DFT results

LDA predicts that Va_V^0 (site 4 of 8) in monoclinic CoIrSi2V2 (space group Pm, no. 6) (supercell size: 48 atoms) has a total spin moment per cell of 0.925 μ_B and a maximum atom-resolved spin moment of 0.320 μ_B.